[r²SCAN] NaMgScTeSe2 (Imm2): calculated E_g = 1.00 eV
[r²SCAN] Y2Ge2O7 (C2/m): volumetric mass density = 4.66 g/cm³, E_hull (compound itself excluded from the hull) = 23 meV atom⁻¹, cohesive energy = 6.09 eV atom⁻¹
[r²SCAN+U] Bi8Fe5Cr3O24 (P1): modulus of elasticity in shear = 57 GPa, Young's modulus = 148 GPa
[r²SCAN+rVV10] Cs4CdTe3 (P213): cell volume per atom = 48.3 Å³ per atom